DFT results

Within DFT-HSE06, a neutral copper vacancy (site 5 of 6) in Cu3Pt2 (space group #6) (supercell of 30 atoms, under copper-rich conditions) (remark: doubtful: it includes the strain energy of another functional's geometry) is found to have a defect formation energy of 1.41 eV.
Within N12, a neutral indium vacancy (site 2 of 4) in In6P2As3Sb (space group #25) (24-atom host supercell, chemical potentials taken from the elemental phases) (remark: doubtful: it includes the strain energy of another functional's geometry) is found to have a defect formation energy of 3.74 eV.
A neutral magnesium vacancy in Ca2MgSbBi (space group #36) (30-atom host supercell, chemical potentials taken from the elemental phases) was studied in DFT-HSE06 (remark: doubtful: it includes the strain energy of another functional's geometry), where its defect formation energy equals 2.35 eV.
A neutral Ga-on-Cu antisite in Ir4CuGa3 (space group I4/mmm) (32-atom cell, from the pure elements) was studied in DFT-PBEsol, where its defect formation energy equals -1.12 eV.
A neutral tantalum vacancy in MoW2Ta (space group #216) (32-atom host supercell, chemical potentials taken from the elemental phases) was studied in r2SCAN+D3(BJ)+SOC, where its defect formation energy equals 4.79 eV.
A neutral Zr-on-In antisite in Zr2InC (space group R-3m) (52-atom cell, from the pure elements) was studied in PET-OMat-S (machine-learned potential), where its defect formation energy equals 1.31 eV.
Within DFT-PBEsol, a neutral molybdenum vacancy in MoCuO4 (space group #63) (36-atom host supercell, chemical potentials taken from the elemental phases) (remark: doubtful: the cell isn't fully relaxed) is found to have a defect formation energy of 9.36 eV.
A neutral rhodium-on-gallium antisite defect (next to 4 Fe and 8 Rh) in Ga2AuRh4Fe (space group #123) (32-atom host supercell, chemical potentials taken from the elemental phases) was studied in MACE-MPA-0 (machine-learned potential), where its defect formation energy equals 2.47 eV.
Within r2SCAN+D3(BJ), a neutral La interstitial in Ba2La2ZnW2O12 (space group R-3) (38-atom cell, from the pure elements) (remark: doubtful: it includes the strain energy of another functional's geometry) is found to have a defect formation energy of 2.16 eV.
A neutral germanium-on-tin antisite defect in SnGeBi2Te5 (space group #160) (36-atom host supercell, chemical potentials taken from the elemental phases) was studied in r2SCAN+rVV10, where its defect formation energy equals 0.48 eV.
Within DFT-r2SCAN, a neutral palladium vacancy (4-fold site) in ZnPd3O6 (space group #65) (40-atom host supercell, chemical potentials taken from the elemental phases) is found to have a defect formation energy of 3.93 eV.
A neutral C interstitial in Nb2VSi2 (space group P4/mbm) (30-atom cell, from the pure elements) was studied in r2SCAN+SOC, where its defect formation energy equals 0.05 eV.
A neutral strontium vacancy (12-fold site) in Pd4Sr3Sb4 (space group #71) (33-atom host supercell, chemical potentials taken from the elemental phases) was studied in PET-MAD-S 1.6 (machine-learned potential), where its defect formation energy equals 3.74 eV.
A neutral Si interstitial in BaSi6 (space group Cmcm) (28-atom cell, Si-rich) was studied in DFT-r2SCAN, where its defect formation energy equals 2.45 eV.
Within DFT-PBEsol, a neutral Pt-on-Ge antisite in Pt4GeSi (space group P4/mmm) (24-atom cell, from the pure elements) is found to have a defect formation energy of 2.37 eV.
A neutral copper-on-germanium antisite defect in CuGeF6 (space group #2) (32-atom host supercell, chemical potentials taken from the elemental phases) was studied in SOGGA11 (remark: doubtful: it includes the strain energy of another functional's geometry), where its defect formation energy equals 5.75 eV.
Neutral interstitial nitrogen in TiZr5N6 (space group #164) (36-atom host supercell, chemical potentials taken from the elemental phases) was studied in DFT-PBEsol, where its defect formation energy equals 2.92 eV.
A neutral hafnium vacancy (next to 4 Se and 2 Te) in HfSeTe (space group #8) (27-atom host supercell, chemical potentials taken from the elemental phases) was studied in PET-OMAD-S (machine-learned potential) (remark: doubtful: it includes the strain energy of another functional's geometry), where its defect formation energy equals 5.46 eV.
Within PET-MAD-S 1.6 (machine-learned potential), a neutral phosphorus vacancy (site 6 of 6) in AlIn3NP3 (space group #8) (48-atom host supercell, chemical potentials taken from the elemental phases) is found to have a defect formation energy of 1.89 eV.
Within MACE-MPA-0 (machine-learned potential), a neutral Cu vacancy in MgCu4Zn3 (space group P4/mmm) (32-atom cell, from the pure elements) is found to have a defect formation energy of 0.38 eV.
A neutral iron vacancy (next to 4 Fe and 4 Si) in Fe3Si (space group #123) (supercell of 32 atoms, under iron-rich conditions) was studied in optPBE-vdW (remark: doubtful: it includes the strain energy of another functional's geometry), where its defect formation energy equals 0.77 eV.
A neutral arsenic-on-molybdenum antisite defect (site 1 of 2) in Mo3K2As3 (space group #187) (32-atom host supercell, chemical potentials taken from the elemental phases) was studied in GAM (remark: doubtful: it includes the strain energy of another functional's geometry), where its defect formation energy equals 1.19 eV.
A neutral gold-on-sulfur antisite defect in AuMn2S4 (space group #227) (28-atom host supercell, chemical potentials taken from the elemental phases) was studied in DFT-r2SCAN (remark: doubtful), where its defect formation energy equals 1.34 eV.
Within SCAN+rVV10, a neutral oxygen interstitial defect in InBaLiCl6 (space group #149) (27-atom host supercell, chemical potentials taken from the elemental phases) (remark: doubtful: it includes the strain energy of another functional's geometry) is found to have a defect formation energy of 0.56 eV.
A neutral silver-on-antimony antisite defect (site 2 of 2) in AgSbTe2 (space group #164) (36-atom host supercell, chemical potentials taken from the elemental phases) was studied in r2SCAN+SOC (remark: doubtful: it includes the strain energy of another functional's geometry), where its defect formation energy equals -0.67 eV.
Within r2SCAN+rVV10, a neutral manganese vacancy in MnMg3O4 (space group #65) (32-atom host supercell, chemical potentials taken from the elemental phases) is found to have a defect formation energy of 2.07 eV.
A neutral palladium-on-zinc antisite defect (4-fold site) in Ga4Zn3PdBa2 (space group #115) (30-atom host supercell, chemical potentials taken from the elemental phases) was studied in DFT-r2SCAN, where its defect formation energy equals -0.86 eV.
A neutral Zr vacancy (site 1 of 3) in HfZr5C5 (space group P-1) (33-atom cell, from the pure elements) was studied in PET-OMat-S (machine-learned potential), where its defect formation energy equals 4.99 eV.
A neutral bismuth vacancy in BiLa4As2Te (space group #10) (32-atom host supercell, chemical potentials taken from the elemental phases) was studied in DFT (LDA) (remark: doubtful: it includes the strain energy of another functional's geometry), where its defect formation energy equals 3.13 eV.
Within r2SCAN+rVV10, a neutral rhodium vacancy (next to 10 Rh and 2 Ru) in Rh7Ru5 (space group #10) (supercell of 24 atoms, under ruthenium-rich conditions) is found to have a defect formation energy of 2.32 eV.
A neutral silicon-on-lithium antisite defect in BaLi2SiTe4 (space group #121) (32-atom host supercell, chemical potentials taken from the elemental phases) was studied in SevenNet-l3i5+D3(BJ) (machine-learned potential), where its defect formation energy equals 2.86 eV.
A neutral Na vacancy in Na3NbSe4 (space group I-43m) (32-atom cell, from the pure elements) was studied in DFT-r2SCAN, where its defect formation energy equals 2.91 eV.